We ran r²SCAN+D3(BJ) on LiSeO₃F [C2/m] (in the unit cell of LiSO₃F) and found that its ⟨dNN⟩ is 1.669 angstrom and its avg. NN distance at the Se site (4 neighbors) is 1.636 angstrom.
When PtIrSr₂CN [F222] is calculated with DFT (LDA), the density of states within about 0.4 eV of the Fermi energy is 0.323 states/eV per atom.
When ordered Ti₀.₅Hf₀.₅S₀.₅Se₁.₅ [P3m1] is calculated with LDA (VWN), the density of states within about 0.2 eV of the Fermi energy is 0.180 states/eV per atom.
When ScMo5 [C2/m] (at 3 GPa) is calculated with WC, the density of states within about 0.2 eV of the Fermi energy is 0.676 states/eV per atom.
We ran HISS on Ga₂ZnSiO₆ [P3̄m1] (in the unit cell of ZnGa₂GeO₆) and found that its calculated electronic band gap is 3.01 eV.
We ran DFT-PBEsol on Co₃Fe₂Mn [P2/m] and found that its density of states within about 0.2 eV of the Fermi energy is 1.448 states/eV per atom, its spin polarisation in the vicinity of the Fermi level is 32.26 %, its largest single-site spin moment (m_max) is 1.705 Bohr magnetons, its isotropic Poisson ratio (VRH) is 0.244, its vL (polycrystal) is 7.034 km/s and its transverse acoustic velocity vT in polycrystalline form is 4.091 km/s.
When In2Al5As4Bi3 [R3m] is calculated with PET-OMat-S (machine-learned potential), the atomic volume is 29.2 Å³/atom.
We ran DFT-PBEsol on InCu₂Mg₃ [P4/mmm] and found that its ρ(300 K) is 5.9 uOhm cm.
When In4Al3P6As [Cm] is calculated with PET-MAD-S 1.6 (machine-learned potential) (remark: without LO-TO splitting), the top zone-centre optical mode is 434 1/cm.
When zinc-blende BeSe [F-43m] (-1.5% biaxial strain in the (001) plane) is calculated with DFT-PBEsol, the atomic volume is 16.6 Å³/atom.
When TiN (biaxially strained by +1% in the (001) plane) is calculated with optPBE-vdW, the density of states within about 0.2 eV of the Fermi energy is 0.449 states/eV per atom, the average Fermi velocity is 6.639 10⁵ m/s, the orientationally averaged unscreened plasma frequency is 7.391 eV, the ħω_p,ab is 7.343 eV, the bare c-axis plasma frequency ωp,c is 7.487 eV and the directionally averaged resistivity–mean free path product is 6.195 10⁻¹⁶ Ω m². In experiments on unstrained TiN (Fm-3m), the plasma energy is 7 eV.
When NbIr2Cu [P4/mmm] is calculated with DFT-r2SCAN, the density of states within about 0.2 eV of the Fermi energy is 0.230 states/eV per atom and the average Fermi velocity is 5.485 10⁵ m/s.